{"formula": "In3S4", "sg": "Cmmm, #65", "xc": "DFT (r2SCAN)", "Allen-Dynes logarithmic average frequency ω_ln calculated with the r2SCAN functional [meV]": 21.1, "London magnetic penetration depth of the defect-free crystal from r2SCAN [nm]": 56, "ξ_clean (r²SCAN) [nm]": 6440, "λ_ep⟨(ħω)²⟩ with the r²SCAN functional [meV²]": 198}
{"formula": "Ni2BeSi", "sg": "Fm-3m", "xc": "DFT (r2SCAN)", "Allen-Dynes logarithmic average frequency ω_ln calculated with the r2SCAN functional [meV]": 21.7, "London magnetic penetration depth of the defect-free crystal from r2SCAN [nm]": 31, "ξ_clean (r²SCAN) [nm]": 1391, "λ_ep⟨(ħω)²⟩ with the r²SCAN functional [meV²]": 321, "depairing critical current density in the clean limit [MA/cm²]": 8}
{"formula": "HfNb6Mo5", "sg": "P3m1, #156", "xc": "DFT (r2SCAN)", "Allen-Dynes logarithmic average frequency ω_ln calculated with the r2SCAN functional [meV]": 14.9, "London magnetic penetration depth of the defect-free crystal from r2SCAN [nm]": 41, "ξ_clean (r²SCAN) [nm]": 110, "Fermi-surface variation of the superconducting energy gap Δ calculated with r2SCAN [%]": 37, "λ_ep⟨(ħω)²⟩ with the r²SCAN functional [meV²]": 248}
{"formula": "Ti2NbAg4Au2In", "sg": "P4/mmm, #123", "xc": "DFT (r2SCAN)", "Allen-Dynes logarithmic average frequency ω_ln calculated with the r2SCAN functional [meV]": 10.7, "London penetration depth λ_L in the clean limit [nm]": 57, "ξ_clean (r²SCAN) [nm]": 80, "Fermi-surface variation of the superconducting energy gap Δ calculated with r2SCAN [%]": 111, "λ_ep⟨(ħω)²⟩ with the r²SCAN functional [meV²]": 237}
{"formula": "ScPtAl2", "sg": "Cmcm, #63", "xc": "DFT (r2SCAN)", "Allen-Dynes logarithmic average frequency ω_ln calculated with the r2SCAN functional [meV]": 17.5, "λ_ep⟨(ħω)²⟩ with the r²SCAN functional [meV²]": 172}
{"formula": "LiCu2Ge", "sg": "Fm-3m", "xc": "DFT (r2SCAN)", "Allen-Dynes logarithmic average frequency ω_ln calculated with the r2SCAN functional [meV]": 12.6, "London magnetic penetration depth of the defect-free crystal from r2SCAN [nm]": 30, "ξ_clean (r²SCAN) [nm]": 8496, "λ_ep⟨(ħω)²⟩ with the r²SCAN functional [meV²]": 124}
{"formula": "BaSn", "sg": "Cmcm, #63", "xc": "DFT (r2SCAN)", "Allen-Dynes logarithmic average frequency ω_ln calculated with the r2SCAN functional [meV]": 8.2, "product λ⟨ω²⟩ of EPC constant and mean square phonon frequency [meV²]": 15}
{"formula": "ScZrN2", "sg": "P-3m1", "xc": "DFT (r2SCAN)", "Allen-Dynes logarithmic average frequency ω_ln calculated with the r2SCAN functional [meV]": 33.2, "London magnetic penetration depth of the defect-free crystal from r2SCAN [nm]": 47, "ξ_clean (r²SCAN) [nm]": 97, "Fermi-surface variation of the superconducting energy gap Δ calculated with r2SCAN [%]": 85, "λ_ep⟨(ħω)²⟩ with the r²SCAN functional [meV²]": 1087}
{"formula": "Ba6IrPt", "sg": "R3, #146", "xc": "DFT (r2SCAN)", "Allen-Dynes logarithmic average frequency ω_ln calculated with the r2SCAN functional [meV]": 5.8, "product λ⟨ω²⟩ of EPC constant and mean square phonon frequency [meV²]": 9}
{"formula": "VMo4GeB2", "sg": "I4/mcm", "xc": "DFT (r2SCAN)", "Allen-Dynes logarithmic average frequency ω_ln calculated with the r2SCAN functional [meV]": 25.1, "London penetration depth λ_L in the clean limit [nm]": 51, "ξ_clean (r²SCAN) [nm]": 159, "Fermi-surface variation of the superconducting energy gap Δ calculated with r2SCAN [%]": 30, "λ_ep⟨(ħω)²⟩ with the r²SCAN functional [meV²]": 499}
{"formula": "NdZnSi", "sg": "P-6m2", "xc": "DFT (r2SCAN)", "Allen-Dynes logarithmic average frequency ω_ln calculated with the r2SCAN functional [meV]": 14.8, "London magnetic penetration depth of the defect-free crystal from r2SCAN [nm]": 58, "ξ_clean (r²SCAN) [nm]": 725, "λ_ep⟨(ħω)²⟩ with the r²SCAN functional [meV²]": 159}
{"formula": "Chevrel phase CaMo6S8", "xc": "DFT (r2SCAN)", "Allen-Dynes logarithmic average frequency ω_ln calculated with the r2SCAN functional [meV]": 14.4, "London magnetic penetration depth of the defect-free crystal from r2SCAN [nm]": 212, "ξ_clean (r²SCAN) [nm]": 2, "Fermi-surface variation of the superconducting energy gap Δ calculated with r2SCAN [%]": 29, "λ_ep⟨(ħω)²⟩ with the r²SCAN functional [meV²]": 653}
{"formula": "Ni5Cu2Be5Zn2", "sg": "P4/mmm, #123", "xc": "DFT (r2SCAN)", "Allen-Dynes logarithmic average frequency ω_ln calculated with the r2SCAN functional [meV]": 25.0, "λ_ep⟨(ħω)²⟩ with the r²SCAN functional [meV²]": 201}
{"formula": "BaCa2Bi3", "sg": "P-62m, #189", "xc": "DFT (r2SCAN)", "Allen-Dynes logarithmic average frequency ω_ln calculated with the r2SCAN functional [meV]": 8.8, "λ_ep⟨(ħω)²⟩ with the r²SCAN functional [meV²]": 30}
{"formula": "nickel diphosphide (NiP2)", "sg": "Pnnm, #58", "xc": "DFT (r2SCAN)", "Allen-Dynes logarithmic average frequency ω_ln calculated with the r2SCAN functional [meV]": 26.7, "λ_ep⟨(ħω)²⟩ with the r²SCAN functional [meV²]": 146}
{"formula": "InSnBi", "sg": "I41md, #109", "xc": "DFT (r2SCAN)", "Allen-Dynes logarithmic average frequency ω_ln calculated with the r2SCAN functional [meV]": 6.1, "London magnetic penetration depth of the defect-free crystal from r2SCAN [nm]": 45, "ξ_clean (r²SCAN) [nm]": 132, "Fermi-surface variation of the superconducting energy gap Δ calculated with r2SCAN [%]": 38, "λ_ep⟨(ħω)²⟩ with the r²SCAN functional [meV²]": 65}
{"formula": "LaBi2", "sg": "C2/m", "xc": "DFT (r2SCAN)", "Allen-Dynes logarithmic average frequency ω_ln calculated with the r2SCAN functional [meV]": 7.5, "London magnetic penetration depth of the defect-free crystal from r2SCAN [nm]": 51, "ξ_clean (r²SCAN) [nm]": 2076, "λ_ep⟨(ħω)²⟩ with the r²SCAN functional [meV²]": 36}